GGA-PBEsol predicts that MgHg2Te3 (magnesium mercury telluride) in #119 has an average volume per atom of 34 Å^3/atom. MACE-MPA-0 (machine-learned potential) predicts that the (110) surface of Ga2Cu in Fm-3m (10.2 Å film) has a surface energy γ of 0.7 J/m². GGA-PBEsol gives a neutral native oxygen interstitial (O_{i}) in ZrTi3O8 (zirconium titanium oxide) in #8 (vs. pure elements, 36 atoms/cell) an energy of formation of 0.8 eV. In the lab, InP (F-43m) shows a surface energy of 0.86 J/m² (single crystal, (110) face, indentation bend fracture). GGA-PBEsol predicts that the (10-10) face of WZ InP (slab thickness = 14.5 Å) (remark: doubtful: it includes the strain energy of another functional's geometry) has a surface energy γ of 0.6 J/m².